DFT results

Task: estimate the SevenNet-0 (machine-learned potential) result for orthorhombic CoPt₂Cu (#47).
Answer: bulk elastic modulus 197 GPa

In the lab, CaCl2 (hydrophilite, Pnnm) shows a formation enthalpy of -2.749 eV/atom (298.15 K).
Task: estimate the DFT-LDA result for CaCl2 (P42/mnm).
Answer: formation energy -2.6 eV/atom

Task: estimate the r2SCAN meta-GGA result for tetragonal Mg₂CuGaSe₄ (#121) (+0.8% uniaxial strain along [110]).
Answer: static dielectric constant ε_0 9

Task: estimate the SevenNet-l3i5 (machine-learned potential) result for monoclinic Rb₄TeSeS₄ (#8) (on the lattice of Cs4TeSeS4) (remark: without LO-TO splitting).
Answer: highest Γ-point phonon frequency 347 cm⁻¹

Q: What does HSE06 hybrid DFT give for InGa2AlO6 (R-3) (+0.75% biaxial strain in the (0001) plane)?
A: The calculated min. direct gap is 4.434 eV.

Task: estimate the r2SCAN+rVV10 result for MoNiAl (Imma).
Answer: electronic density of states near the Fermi level (within about 0.2 eV) 0.530 states/eV per atom

Task: estimate the AM05 result for hexagonal TiPdS₂ (#187).
Answer: electronic density of states near the Fermi level (within about 0.2 eV) 0.762 states/eV per atom and average Fermi velocity 2.769 10⁵ m/s

Task: estimate the DFT (PBEsol) result for tetragonal Hf₂Ag (#139).
Answer: resistivity ρ at 300 K 19 μΩ-cm

Task: estimate the r2SCAN meta-GGA result for orthorhombic TaNb₂AsBi₂ (#44).
Answer: volume per atom 21 A^3/atom

Task: estimate the B3LYP result for Mg3Cd2HgTe6 (P3m1).
Answer: calculated band gap 1.7 eV

Q: What does r2SCAN meta-GGA give for orthorhombic Ta₄CoCuAl₄ (#38)?
A: The volume per atom is 15 A^3/atom.

Task: estimate the LDA (VWN) result for orthorhombic MgMnPt₂ (#47).
Answer: electronic density of states near the Fermi level (within about 0.4 eV) 0.395 states/eV per atom and largest local spin magnetic moment μ_spin 3.793 Bohr magnetons